zb-AlN:Be,Hf with Be on 4.17% and Hf on 4.17% of cation sites, stress-free, Al44Be2Hf2N48 SQS supercell, one configuration | r2SCAN+rVV10 | effective coordination number of N: 4.0 | mean bond length of N: 1.894 Å
Hf(MeCp)2Me(OMe) adsorbed on bare RuO2(110), coverage 0.85 per nm², reacted: its Hf on 1 O, rearranged, and in the adsorbate 4 Hf-C bonds opened and 1 C-C bond formed | r2SCAN+rVV10 (remark: this method missed its lab check; the slab's magnetism is unchecked; the slab's magnetism is probably much exaggerated; other products may be lower) | reactive adsorption energy from the gas (negative if exothermic): -3.28 eV
Al8 Mo3 in C2/m, No. 12, r2SCAN-relaxed structure, b < a < c | r2SCAN + Boltzmann transport with a constant mean free path (remark: this method missed its lab check; its Fermi surface is small, so slight doping could change this greatly; it has a gap, or nearly one, in some functional, so may be no metal; a component's sign depends on the scattering that is assumed; the bands' parts of the mean Hall coefficient nearly cancel, so unequal scattering could change even its sign) | ordinary weak-field Hall coefficient at 295 K (negative if electron-like) (averaged over directions): -130 ×10⁻¹⁰ m³/C
gas-phase reaction Pt(dmap)2 + H2O → Pt(OH)(dmap) + Hdmap, dmap: 1-dimethylamino-2-propoxo | PBE0-D3(BJ) (remark: not checked against measurements) | reaction enthalpy at 298 K: 178.8 kJ/mol | reaction entropy at 298 K and 1 bar: 77 J/(mol K)
hydroxylated α-Al2O3(0001), with 15.3 bridging OH per nm², band of the Mo-O stretch of O bonded to Al and Mo (mixed with the bend of OH bonded to Mo; one mode per cell) at the reacting site after the step O-MoF5* + H2O → O-MoF4(OH)* + HF (earlier: MoF6 binds at O-H and loses F as HF), 1.4 nm² cell | rev-vdW-DF2 (remark: the product may have lower forms) | mean length of the stretching bonds: 1.763 Å
a-In-Ga-O (cation ratio In:Ga = 3:1), O atom (bonded to 3 In; 3.86 Å from the defect) at interstitial H (charge -1; as a hydroxyl; nearest metals In at 2.7 Å, In at 2.7 Å, In at 2.7 Å, Ga at 2.8 Å and In at 3.2 Å) | HSE06 on r2SCAN geometries (remark: such values missed their lab check; a learned potential made the glass; metals trap two of the electrons, and in HSE06 such forms are almost never as stable as charge +1; includes a lasting rearrangement of the glass) | quadrupole coupling C_Q of ¹⁷O: 3.89 MHz
AlF3 + SiH2I2 → AlF2I + SiH2FI ligand-exchange transition state in the gas phase, along the singlet reaction coordinate | ωB97X-D3(BJ) | Si-F distance (forming bond): 1.85 Å | Si-F Mayer bond order (forming bond): 0.55
low-density a-InGaZnO4 (ρ = 5.24 g/cm³), Ga atom (bonded to 4 O; 3.56 Å from the defect) at an O vacancy holding one H (charge -1; as H on metal; the missing O was bonded to 1 Ga and 2 Zn; nearest metals Zn at 1.6 Å, Ga at 1.7 Å, Zn at 2.1 Å, Zn at 2.8 Å and Zn at 3.7 Å) | LAK on r2SCAN geometries (remark: such values missed their lab check; a learned potential made the glass; it may ionize in a larger cell; metals trap two of the electrons, and in HSE06 such forms are almost never as stable as charge +1) | quadrupole coupling C_Q of ⁷¹Ga: -8.4 MHz
gaseous Se(OMe)⁺, triplet, cation of: methoxoselenium | ωB97X-D3(BJ) | zero-point energy: 1.133 eV | lowest harmonic wavenumber: 90 cm-1 | highest harmonic wavenumber: 3235 cm-1
breaking of the Si-O bond in a cluster model of SiO2, Si(OH)F2-OSiH3, on reaction with F⁻ in the aqueous phase, no further explicit waters, etchant at 1 mol/L, associative path | PBE0-D3(BJ)/SMD//B3LYP-D4 (remark: this method missed its lab check; with so few waters the separated reactants lie too high, so the etchant seems too reactive) | Gibbs energy barrier at 25 °C (largest rise from the reactants or any minimum reached first): 88.0 kJ/mol | log10 of the Eyring rate per bond in s⁻¹ (25 °C, 1 mol/L of etchant): -2.6
a free-standing (100) film of 4 cation layers cut from antipolar orthorhombic (Pbca) ZrO2, indexed on a 10.1 × 5.3 × 5.1 Å cell, bare | HSE06 on r2SCAN+rVV10 geometries (remark: this method missed its lab check; the k-mesh can miss a band edge) | ionisation energy (from the bulk band edge, mean of both faces): 8.51 eV
wurtzite GaN in P63mc, interstitial Li, charge +1, no free-carrier scattering, averaged over directions | HSE06 (partly with r2SCAN force constants) + T-matrix and Boltzmann transport (remark: the same calculation in r2SCAN missed its lab check on dopants that give free carriers; the defect's scattering is probably a little low) | lattice thermal conductivity at 300 K (1e17 defects/cm³): 238 W/(m K) | lattice thermal conductivity at 300 K (1e18 defects/cm³): 237 W/(m K) | lattice thermal conductivity at 300 K (1e19 defects/cm³): 222 W/(m K) | lattice thermal conductivity at 300 K (1e20 defects/cm³): 163 W/(m K) | lattice thermal conductivity at 300 K (1e21 defects/cm³): 86.8 W/(m K)
monoclinic HfO2 in P21/c, No. 14, substitutional carbon impurity at the oxygen site paired with a substitutional nitrogen impurity at the oxygen site, charge 0, spin 1/2, on the O site with 4 Hf at a mean 2.20 Å and the O site with 3 Hf at a mean 2.08 Å, about C1 symmetry, nucleus: Hf with 6 O at 2.07 to 2.19 Å and 1 N at 2.35 Å, 2.99 Å from the atom with the most spin | PBEsol on HSE06 geometries (remark: this charge is never the stable one) | net spin on the atom (in its Voronoi cell): 0.032 electrons
Hf-doped rutile TiO2 (1 Hf replacing Ti in 8 formula units), film orientation: (001), biaxial strain: +2%, SG: P1 | PBEsol (remark: not checked against measurements) | strain energy relative to the stress-free cell: 24.2 meV per formula unit | mean in-plane stress (positive if tensile): 5.6 GPa
the gas-phase ligand exchange SiCl4 + SiH(CH3)3 → SiHCl3 + SiCl(CH3)3 | transition-state theory with Eckart tunneling on r2SCAN-D4//ωB97X-D3(BJ) (remark: not checked against measurements) | log10 of the rate constant in cm³ molecule⁻¹ s⁻¹ (100 °C, high-pressure limit): -36.7 | log10 of the rate constant in cm³ molecule⁻¹ s⁻¹ (200 °C, high-pressure limit): -32.0 | log10 of the rate constant in cm³ molecule⁻¹ s⁻¹ (300 °C, high-pressure limit): -28.8 | log10 of the rate constant in cm³ molecule⁻¹ s⁻¹ (400 °C, high-pressure limit): -26.6
MgO in Fm-3m, in shear on (111) along [11-2], other stresses relaxed | r²SCAN | volume change (at 1.4% shear strain): 0.0 % | volume change (at 3.5% shear strain): 0.2 % | volume change (at 7% shear strain): 0.7 % | volume change (at 10.5% shear strain): 1.5 % | volume change (at 14% shear strain): 2.6 % | volume change (at 17.5% shear strain): 4.0 %